gaseous [NiI2]2
functional: r2SCAN-D4//PBE0-D3(BJ)
remark: a ground state's spin is unsure
energy of the quintet relative to the singlet: 9.5 kJ/mol

an adlayer of atomic Ni on Al/Ni-terminated NiAl(110), 0.94 nm² cell
functional: RPBE//rev-vdW-DF2
remark: not checked against measurements; lies above a mixture of thinner and denser layers in rev-vdW-DF2; the program warned about an electronic state
average formation energy per adsorbate with respect to solid Ni, 10.7 adsorbates/nm²: 0.32 eV
average formation energy per adsorbate with respect to solid Ni, 14.9 adsorbates/nm²: 0.19 eV

orthorhombic NbRh (Pmma)
functional: GGA-PBEsol
remark: not checked against measurements; the lattice has imaginary phonons at 295 K in one or more functionals
specific Sharvin conductance, (111) plane: 1.06 ×10¹⁵ S/m²
⟨G/A⟩ in the ballistic limit, averaged over all plane normals: 0.957 ×10¹⁵ S/m²

tetragonal (P42/nmc) ZrO₂ co-doped with 3.12 at.% Ga and 3.12 at.% Nb (cation basis), zero external stress, random alloy modelled by one Zr₃₀GaNbO₆₄ SQS
functional: r2SCAN+rVV10
volume/cation: 33.50 Å3

B₂H₆ on clean monoclinic HfO₂(1̄11), coverage 0.76 × 10¹⁴ cm⁻², molecular state
functional: HSE06-D3//r2SCAN+rVV10
remark: not checked against measurements; at best metastable, as a reacted form is lower in r2SCAN+rVV10
adsorption energy (negative if bound): -0.65 eV

adlayer of RhCp on Rh(211), surface cell area 1.07 nm²
functional: rev-vdW-DF2
remark: not checked against measurements
mean formation energy per adsorbate at 0.9 per nm², against Rh(s), CH₄(g) and H₂(g): 4.08 eV
mean formation energy per adsorbate at 1.9 per nm², against Rh(s), CH₄(g) and H₂(g): 4.10 eV
mean formation energy per adsorbate at 2.8 per nm², against Rh(s), CH₄(g) and H₂(g): 4.23 eV
mean formation energy per adsorbate at 3.7 per nm², against Rh(s), CH₄(g) and H₂(g): 4.52 eV

ZnCl₂ (bulk) (Pna21), etch reaction ZnCl2(s) + 2 CH3OH(g) → Zn(OCH3)2(g) + 2 HCl(g)
functional: HSE06-D3(BJ)//r2SCAN+rVV10
remark: only r2SCAN+rVV10 has a lab check's verdict
overall reaction energy, normalised to the number of atoms removed: 3.84 eV

clean Ru(0001) vs. methylated amorphous SiO₂ as a proxy for SiOCH, with Si-CH₃ and OH densities of 2.8 and 1.4 nm⁻², initial uptake of RuO4 after the inhibitor thiophene (100 Pa; a full layer wherever it stays), precursor gas at 10 Pa
functional: transition-state theory on optB88-vdW//r2SCAN+rVV10 (no better than guessing on published processes)
remark: r2SCAN+rVV10 missed its lab check on sticking probabilities; first steps on ideal surfaces, not a film's selectivity; one patch of a glass that a learned potential made; the slab may have a lower form; this approach missed its lab check on selectivity; uptake on Ru(0001) may be too high; uptake on SiOCH may be too low
log10 of the uptake rate ratio of Ru(0001) to SiOCH at 150 °C: 12.0
log10 of the uptake rate ratio of Ru(0001) to SiOCH at 250 °C: 10.5
log10 of the uptake rate ratio of Ru(0001) to SiOCH at 350 °C: 9.5